DFT results

DFT-PBEsol run on ZrCuGeAs (P4/nmm) finished: density of states within about 0.4 eV of the Fermi level = 0.227 states/eV per atom
GFN1-xTB (tight binding) run on Zr₂Pt₂SSe₇ (P3m1), Bi_Se (site 3 of 7), substitution level 1/21 (remark: doubtful: it relaxed to a cell whose proportions differ from the given one's by over 8%) finished: density of states within about 0.4 eV of the Fermi level = 1.016 states/eV per atom
r2SCAN+SOC run on LaRu₂GeP (I4mm), neutral Ge_Ru, supercell of 25 atoms finished: density of states within about 0.4 eV of the Fermi level = 0.481 states/eV per atom
DFT-PBEsol run on YMnCrSi₂ (I-4m2) finished: density of states within about 0.4 eV of the Fermi level = 0.925 states/eV per atom, spin polarisation near the Fermi level = 12.79 %, largest spin moment on one atom = 1.908 μB
DFT-PBEsol run on LaCuO3 (R-3c), Ca substituting for La, 1 in 8 finished: density of states within about 0.4 eV of the Fermi level = 0.250 states/eV per atom
DFT-r2SCAN run on Sc8N5 (R-3m) finished: density of states within about 0.4 eV of the Fermi level = 0.423 states/eV per atom
DFT-PBEsol run on Sr₂Ca₆IrPd (Fm-3m), neutral Nᵢ, supercell of 40 atoms finished: density of states within about 0.4 eV of the Fermi level = 0.696 states/eV per atom
r2SCAN+D3(BJ)-ATM+SOC run on La₆GeTe₃S₂ (C2/m) finished: density of states within about 0.4 eV of the Fermi level = 0.459 states/eV per atom
DFT-PBEsol run on WRh₃ (P6₃/mmc), Nb_Rh, substitution level 1/18 finished: density of states within about 0.4 eV of the Fermi level = 0.739 states/eV per atom
DFT-r2SCAN run on LaPdIn₄ (P2₁/m), Ga_In (6-fold site), substitution level 1/16 finished: density of states within about 0.4 eV of the Fermi level = 0.353 states/eV per atom
HSE12s run on Ru₃PtPd₂Si₃ (Pm) finished: density of states within about 0.4 eV of the Fermi level = 0.450 states/eV per atom
DFT-HSE06 run on La₃IrNi₂Sn₃ (P31m), neutral V_Sn, supercell of 27 atoms finished: density of states within about 0.4 eV of the Fermi level = 0.385 states/eV per atom